K2CuP in Cmcm, No. 63, temperature: 300, doping: 20 | scattering in proportion to the density of states in r2SCAN | Seebeck coefficient with 10²⁰ electrons per cm³ at 300 K, with scattering in proportion to the density of states -40 μV/K | Seebeck coefficient with 10²⁰ holes per cm³ at 300 K, with scattering in proportion to the density of states 148 μV/K